First-principles data

Crystal & Theory & Remark & Thermodynamic threshold energy at 0 K [eV] \\
\hline
gas-phase EI fragmentation pathway OsBr$_3$ + e⁻ → OsBr$_2$ + Br⁺ + 2e⁻ & CCSD(T)//ωB97X-D3(BJ) & not checked against measurements & 14.16 \\
gas-phase ion-pair formation e⁻ + AsHMe → AsH⁻ + CH3⁺ + e⁻ & B2GP-PLYP-D3(BJ)//ωB97X-D3(BJ) & not checked against measurements & 11.24 \\
the gas-phase ion-pair formation e⁻ + SiPhCl3 → SiPhCl2⁺ + Cl⁻ + e⁻ & r2SCAN-D4//ωB97X-D3(BJ) & not checked against measurements & 7.89 \\
gas-phase ion-pair formation e⁻ + CoCp(CO)(N2) → Co(CO)(N2)⁺ + Cp⁻ + e⁻ & PBE0-D3(BJ)//ωB97X-D3(BJ) & not checked against measurements; a ground state's spin is unsure & 7.93 \\